bare InN(101̄0), neutral Sn atom on In's site, lateral cell area of 1.61 nm²; r2SCAN+rVV10 (remark: this method missed its lab check); energy change on moving the atom from the sixth layer to the top layer -0.01 eV; subsurface segregation energy from layer 6 to layer 2, negative if favored -0.45 eV; total-energy difference E_3rd layer − E_6th layer 0.11 eV; E(layer 4) − E(layer 6) -0.11 eV
clean GaN(10-10), neutral Sb atom on N's site, 1.32 nm² cell; ωB97M-V//r2SCAN+rVV10 (remark: r2SCAN+rVV10 missed its lab check); energy change on moving the atom from the sixth layer to the top layer -5.47 eV; E(layer 4) − E(layer 6) -0.16 eV
bare AlN(101̄0), neutral P atom on N's site, lateral cell area of 1.23 nm²; RPBE//r2SCAN+rVV10 (remark: r2SCAN+rVV10 missed its lab check); energy change on moving the atom from the sixth layer to the top layer -3.03 eV; subsurface segregation energy from layer 6 to layer 2, negative if favored -0.86 eV; total-energy difference E_3rd layer − E_6th layer -0.52 eV; E(layer 4) − E(layer 6) -0.07 eV
bare AlN(101̄0), neutral Ca atom on Al's site, lateral cell area of 1.23 nm²; HSE06-D3(BJ)//r2SCAN+rVV10 (remark: r2SCAN+rVV10 missed its lab check; includes a rearrangement of the surface); energy change on moving the atom from the sixth layer to the top layer -3.91 eV; subsurface segregation energy from layer 6 to layer 2, negative if favored -0.73 eV; total-energy difference E_3rd layer − E_6th layer -0.80 eV; E(layer 4) − E(layer 6) -0.75 eV